Calculated properties

* Al$_{4}$Cu$_{2}$Rh$_{3}$ (I4/mmm), (001) surface plane: r2SCAN specific surface energy 1.95 J m⁻²
* Ir$_{3}$Fe (Pm$\bar{3}$m): r2SCAN bulk elastic modulus 307 GPa
* AgCaGe (Pnma), (100) surface plane: r2SCAN (remark: on (100), N next to Ca, H to Ge) E$_{ads}$(dissociated NH$_{3}$, adjacent fragments, r2SCAN) -1.28 eV
* Pd$_{4}$MnI (I4/mmm): r2SCAN ΔE$_{f}$ -0.22 eV/atom
* Na2LiBa4AgTe4F4 (P222): r2SCAN density 5.12 g cm⁻³, decomposition energy ΔE$_{d}$ (compound minus competing phases) 28 meV atom⁻¹, cohesive energy per atom 4.16 eV/atom
* In$_{7}$AsP$_{6}$ (R3): G0W0 with spin-orbit coupling calculated VBM–CBM gap 1.25 eV
* HgNaAs$_{7}$O$_{18}$ (R3m): r²SCAN+rVV10 ΔE$_{f}$ -1.33 eV/atom
* Zn5BeGa2Al10O24 (C2), carriers: electrons: HSE06 with spin-orbit coupling where it matters, at 300 K m*$_{DOS}$,e (HSE06) 0.38 m_e